Simulation summary

Sr₂AlSbO₆ (Fm3̄m)
functional: r2SCAN
calculated density: 5.94 g/cm3
formation energy with respect to competing phases: -28 meV/atom
cohesive energy (E_coh): 5.46 eV/atom

Ga2Sb2Te5 (R3m)
functional: r2SCAN+rVV10
formation energy with respect to competing phases: 15 meV/atom

niobium indium carbide (Nb₂In₇C) (R3̄m), wavelength: 633, thickness: 10
functional: PBEsol, for the best-conducting or the mean polarisation
energy ħω_pl of the lowest plasma resonance (highest-conductivity or mean polarisation): 12.80 eV

Sr₅Ca₄C₉S₃ (P2₁)
functional: r2SCAN
static dielectric constant: 19.1